Computed values

r²SCAN+rVV10 predicts that the reaction Si-O + H2O → Si-OH + H-O of one molecule with one Si-O bond in SiO2 with an amorphous structure (at one 1.65 Å bond picked for a low product, with the attacked Si bonded to 4 O, and the leaving O to 2 Si at an angle of 157° to the bond, with the molecule beside it, before it reacts) (remark: a learned potential made the glass) has a Bader charge on the attacked Si atom of 3.28 e, a q_Bader(leaving O) of -1.63 e, a net atomic charge of the molecule's O from Bader analysis of -1.36 e and a net atomic charge of the transferred H from Bader analysis of 0.67 e.
B2GP-PLYP-D3(BJ)//ωB97X-D3(BJ) predicts that the gas-phase dissociative ionization e⁻ + InMe3(NMe3) → InMe3⁺ + NMe3 + 2 e⁻ (remark: not checked against measurements) has a 0 K thermochemical threshold energy of 8.84 eV.
transition-state theory on r²SCAN+rVV10 predicts that the reaction [C4H10O3P]H* + HfCp(NMe2)3 → [C4H10O3P]Hf(C5H5)(NMe2)2* + HNMe2 (HfCp(NMe2)3 = (cyclopentadienyl)tris(dimethylamido)hafnium) at a full inhibitor layer of butylphosphonic acid (bound by BuPO3H2 + OH* → PC4H10O3* + H2O; 3.3 per nm²) on amorphous HfO2 with 6.7×10¹⁴ OH/cm² (1.19 nm² supercell, gas pressure 10 Pa) (remark: not checked against measurements; from a constrained structure, not a true saddle; one patch of a glass that a learned potential made; the top may be a constrained point on the way into the layer; with estimated vibrations) has an Arrhenius activation energy of the surface reaction starting from the adsorbed state at 250 °C of 0.10 eV, a log10 of the first-order pre-exponential factor for reaction of the adsorbed species in s⁻¹ at 250 °C of 8.1, a lg(k/s⁻¹) for the reaction starting from the adsorbed state, 250 °C of 7.1, a log kb (base 10, backward reaction, s⁻¹) at 250 °C of 11.6 and a log10 of the reactive sticking coefficient at 250 °C of -4.9.
ωB97M-V/C-PCM//B3LYP-D4 predicts that OH⁻ attack in water that cleaves the Si–O bond of SiF3-OGe(OH)3 (a molecular model of SiGe oxide) (3 extra explicit H2O, [etchant] = 1 M, associative pathway) (remark: this method missed its lab check) has an overall free-energy barrier ΔG‡ (25 °C, largest climb from the reactants or any earlier minimum) of 72.6 kJ mol⁻¹ and a log10 of the pseudo-first-order Eyring rate constant per bond in s⁻¹ at 25 °C and 1 mol/L etchant of 0.1.
DFT (LDA) gives wurtzite AlN with P on 2.08% of the anion sites (stress-free, Al48PN47 cell, single domain) (remark: not checked against measurements) a piezoelectric tensor element e33 of 1.64 C/m2, a piezoelectric tensor element e31 of -0.64 C/m2, a piezoelectric tensor element e15 of -0.36 C/m2 and an effective piezoelectric stress coefficient e31,f of a clamped film of -1.15 C/m2.
r²SCAN+SOC + Boltzmann transport with a constant mean free path gives NaPd3O4 in Pm-3n (r2SCAN structure) (remark: the same calculation in r2SCAN missed its lab check) an ordinary Hall coefficient for ωcτ ≪ 1 at 295 K (RH < 0 for electrons) of 0.692 ×10⁻¹⁰ m³/C.
transition-state theory on rev-vdW-DF2//r²SCAN+rVV10 gives the reaction HfCl4 → HfCl3* + Cl* at a full inhibitor layer of dichlorodimethylsilane (bound by SiMe2Cl2 → SiC2H6* + 2 Cl*; 2.0 per nm²) on bare W(110) (1.48 nm² cell, gas at 10 Pa) (remark: not checked against measurements; from a constrained structure, not a true saddle; the inhibitors move aside, over an unknown barrier; with estimated vibrations) an Arrhenius activation energy of the surface reaction starting from the adsorbed state at 250 °C of 0.29 eV, a lg(k/s⁻¹) for the reaction starting from the adsorbed state, 250 °C of 10.3, a log kb (base 10, backward reaction, s⁻¹) at 250 °C of 12.6 and a log₁₀ of the forward reaction rate per surface site (s⁻¹) at 250 °C, back reaction ignored of 4.0.
PBE0-D3(BJ)//ωB97X-D3(BJ) predicts that the reaction CoBr(CO)(g) → CoBr(g) + CO(g) (remark: not checked against measurements) has a bond cleavage energy at 0 K of 1.90 eV.
r²SCAN ΔSCF on r²SCAN+rVV10 geometries gives a C atom (in C5H9N2, which has no bond to the surface; bonded to H, C and N; one of 2 alike) of reacted 1,3-dimethylimidazol-2-ylidene (turned into C5H9N2 (with H from the slab, with no bond to the surface)) on Si0.5Ge0.5(100)-(2×1), with one H on each dimer atom (coverage 0.82 per nm²) (remark: one random arrangement of the alloy; other products may be lower) a BE(C 1s) relative to E_vac of the surface prior to adsorption (single-line experimental calibration) of 290.30 eV.
DFT-r2SCAN predicts that NbC in Fm-3m has a ΔHf of -0.7 eV/atom. As measured, it has a formation enthalpy of -138.9 kJ/mol (298 K).
r²SCAN+rVV10 predicts that a Ga atom (bonded to 3 F, and to O of the surface) of intact adsorbed GaF3 on hydroxylated α-Al2O3(0001), with 15.3 bridging OH per nm² (coverage 0.73 per nm²) has a shortest Ga-F bond distance of 1.76 angstrom, a Ga-F bond length (max) of 1.78 angstrom, a r(Ga_ads–O_surf) of 1.88 angstrom and a height relative to the topmost heavy atom of the surface before adsorption of 1.9 angstrom.
ωB97M-V//ωB97X-D3(BJ) predicts that gaseous NBr2 (name: nitrogen dibromide) (remark: not checked against measurements) has a vertical ionisation energy (VIE) of 9.78 eV, an ionization energy (adiabatic) of 9.59 eV, a vertical electron affinity (VEA) of 1.85 eV, an adiabatic electron affinity (anion is a weakly bound complex of fragments) of 2.31 eV and a vertical detachment energy of the anion (weakly bound fragments) of 3.83 eV.
r²SCAN-D4//ωB97X-D3(BJ) gives the gas-phase ion-pair formation e⁻ + SiH3(NH2) → SiH2(NH2)⁺ + H⁻ + e⁻ (remark: not checked against measurements) a 0 K thermochemical threshold energy of 9.80 eV.
RPBE//rev-vdW-DF2 predicts that Al(CH3)3F* → Al(CH3)2F* + CH3* on Ru(0001) (remark: a bond is so stretched that an adsorbate may be little more than its pieces; a pose with a barely broken bond is lower; a reactant or product has no intact minimum) has an activation barrier relative to the adsorbed reactant of 0.04 eV.
r²SCAN+rVV10//rev-vdW-DF2 predicts that the reaction Ti(CH3CH(CH3)O)2(NH)* + H* → Ti(CH3CH(CH3)O)(NH)* + CH3CH(CH3)OH* on N/Ti-terminated TiN(100) (remark: the same calculation in rev-vdW-DF2 missed its lab check; the saddle is only one stage's, and another may be higher; DFT didn't follow the whole path) has a reaction barrier referenced to the separately adsorbed reactants of 1.69 eV.
optB88-vdW//rev-vdW-DF2 gives the surface reaction Mo(NH)F2(ads) → Mo(NH)F(ads) + F(ads) on the Mo/N-terminated (001) plane of β-Mo2N (remark: the same calculation in rev-vdW-DF2 missed its lab check) an activation barrier relative to the adsorbed reactant of 0.39 eV.
PBEsol ΔSCF on r²SCAN+rVV10 geometries predicts that a surface In atom (bonded to 5 O, and to O of the adsorbate; 0.9 Å below the adsorbate-free surface's top heavy atom; one of 2 alike) beside reacted acetylacetone (enol) (split into C5H7O2 (on In) and H (on O)) on pristine bixbyite-type In2O3(111) (θ = 0.56 nm⁻²) (remark: its calibration, in a metal, may not carry over; other products may be lower) has a BE(In 3d5/2) relative to E_vac of the surface prior to adsorption (single-line experimental calibration) of 449.44 eV.
transition-state theory on optB88-vdW//r²SCAN+rVV10 gives the reaction [C2H3O2]* + HfCl4 → Cl* + [C2H3O2]HfCl3* at a full inhibitor layer of acetic acid (bound by AcOH → C2H3O2* + ½ H2; 6.7 per nm²) on bare (111) face of copper (1.48 nm² supercell, gas pressure 10 Pa) (remark: not checked against measurements; the product can fall back, so it assumes a further step that takes 1 s; with estimated vibrations) a log10(r_net / s⁻¹) per site at 150 °C, competing reactions neglected of 0.9, a log10(r_net / s⁻¹) per site at 250 °C, competing reactions neglected of -1.6 and a log10(r_net / s⁻¹) per site at 350 °C, competing reactions neglected of -3.3.
LAK + Landauer transport predicts that silver replacing ruthenium at a Σ5 (310)[001] symmetrical tilt boundary in CsCl-structured RuAl (solute concentration per unit boundary area: 1.18 nm⁻²) (remark: the same calculation in r2SCAN missed its lab check on pure metals' clean boundaries; the solute hardly binds there; the solute's site lies off the boundary plane; may not be converged) has an excess specific resistance relative to the clean boundary of -0.27 fΩ m², a specific resistance of 2.30 fΩ m², an average reflection probability R of 74.9 % and a Landauer conductance divided by cross-sectional area of 0.3262 ×10¹⁵ S/m².
PBEsol on HSE06 geometries predicts that the model's 8 O atoms bonded to two Ga and one Al in the amorphous Al2O3 in a stack of Al2O3 on gallium-terminated (001) GaAs (remark: atoms' shifts narrowly missed their lab check; one small model of the interface) has a site-averaged O 1s XPS binding energy shift from the mean peak position inside the amorphous Al2O3 (initial-state approximation) of 0.28 eV, a lowest value of the initial-state O 1s core-level shift (CLS) with the mean line inside the a-Al2O3 layer taken as zero of 0.09 eV and a maximum initial-state O 1s binding energy minus the corresponding average inside the amorphous Al2O3 of 0.51 eV.
ωB97M-V//ωB97X-D3(BJ) predicts that gaseous Si(SiH3)F (name: fluoro(silyl)silicon) (remark: not checked against measurements) has a vertical electron affinity (VEA) of 1.02 eV, an AEA of 1.21 eV and a VDE (anion) of 1.35 eV.
LAK on r²SCAN geometries predicts that an O atom (bonded to 2 In and 1 Zn; 2.61 Å from the defect) at an O vacancy holding one H (charge -1; as H on metal; the missing O was bonded to 3 In and 1 Zn; nearest metals Zn at 1.8 Å, In at 1.8 Å, In at 2.2 Å, Zn at 2.9 Å and In at 3.2 Å) in amorphous indium zinc oxide with an atomic In:Zn ratio of 2:1 (remark: such values missed their lab check; a learned potential made the glass; it may ionize in a larger cell; metals trap two of the electrons, and in HSE06 such forms are almost never as stable as charge +1) has a ¹⁷O NMR quadrupolar coupling parameter C_Q of 3.36 MHz.
ωB97M-V/C-PCM//B3LYP-D4 with no outer waters gives the reaction [Ge(C6H4O2)(OH)2(H2O)] + C6H6O2 ⇌ [Ge(C6H4O2)2(H2O)2] + H2O in aqueous solution (ligand, in any protonation state: catecholate) (remark: not checked against measurements, and ωB97M-V/SMD's mean absolute error on binding constants is 8.1 log units) a common logarithm of the reaction equilibrium constant at 25 °C of -2.0.
scalar-relativistic r²SCAN gives an isolated pair of neutral Ti and Ta atoms (lowest electronic state found) an E(HOMO) at a distance of 0.7 Å of -4.98 eV, an E(HOMO) at a distance of 0.8 Å of -5.54 eV, an E(HOMO) at a distance of 0.9 Å of -4.70 eV, an E(HOMO) at a distance of 1 Å of -4.33 eV, an E(HOMO) at a distance of 1.1 Å of -4.15 eV and an E(HOMO) at a distance of 1.2 Å of -3.84 eV.